Calculated properties

At the PBE level, a sheet of NiO (in-plane ε<sub>xx</sub> = ε<sub>yy</sub> = +0.75%) shows a density of states within about 0.2 eV of the Fermi level of 0.666 states/eV per atom, a spin polarisation near the Fermi level of -40.87 % and a largest spin moment on one atom of 0.873 μB. At the PBE level, β′-AgZn (Pm-3m) shows a density of states within about 0.2 eV of the Fermi level of 0.241 states/eV per atom and a mean Fermi velocity of 14.76 10⁵ m/s.